{"compound": "SrHfSiO5", "space_group": "C2/c", "system": "(100) surface", "method": "r2SCAN+rVV10", "ionization energy [eV]": 6.3}
{"compound": "NaPrTe2", "space_group": "I41/amd, No. 141", "method": "HSE06", "remark": "4f levels left out", "computed band gap [eV]": 1.6}